Simulation summary

MgCdPt2O6 (R3) by MACE-MPA-0+D3(BJ) (machine-learned potential) → lowest zone-centre optic mode frequency (negative when imaginary) 100.4 1/cm